amorphous indium zinc oxide with an atomic In:Zn ratio of 2:1, Zn atom (bonded to 4 O at 1.95 to 2.05 Å) (the lower in coupling of 2 such), undefected host, quenched structure no. 1 by HSE06 on r²SCAN geometries (remark: such values missed their lab check; a learned potential made the glass) -> nuclear quadrupole coupling constant C_Q of ⁶⁷Zn 17.4 MHz
a-In–Ga–Zn–O with cation ratio In:Ga:Zn = 4:2:3, Zn atom (neighbours O at 1.90, 2.00, 2.02 and 2.05 Å; nearest metal Zn at 2.91 Å; 2.43 Å from the defect) at interstitial H (charge +1; as a hydroxyl; nearest metals Zn at 2.3 Å, Zn at 2.4 Å, Zn at 2.8 Å, In at 2.9 Å and Zn at 2.9 Å) by r2SCAN (remark: such values missed their lab check; a learned potential made the glass) -> nuclear quadrupole coupling constant C_Q of ⁶⁷Zn 20.6 MHz, quadrupolar asymmetry parameter η_Q 0.54